Hf2Ni2Al(100) (P4/mbm, no. 127), 10.5 Å slab / GGA-PBE / workfunction 3.76 eV
ordered W0.5Mo0.5O3 (Amm2, no. 38), free-standing 2D crystal, thickness of 2 layers / DFT-LDA (remark: doubtful) / workfunction 8.25 eV